Calculated properties

AsCrS₄, sheet
functional: SCAN
remark: not the ground state
EA: 5.57 eV

Bi₅S₉Sb, sheet, in-plane strain: +3%, biaxial
functional: LAK
EA: 5.38 eV

SbScTe₃, sheet
functional: DFT-PBE
remark: doubtful
EA: 3.54 eV

Bi2InSbTe6, sheet
functional: DFT-PBE
remark: doubtful
EA: 4.56 eV

GeSb₂Te₄ (GST124), sheet
functional: WC
remark: doubtful
EA: 4.19 eV

ordered Sn₀.₅Ge₀.₅O₂, sheet, uniaxial strain of +0.8% parallel to the shortest primitive vector
functional: rSCAN
EA: 5.42 eV

FeCl₃ (iron(III) chloride), sheet
functional: DFT-HSE06
EA: 5.58 eV

GeSe (germanium monoselenide), sheet, in-plane strain: +1.5%, biaxial
functional: PW91
EA: 3.57 eV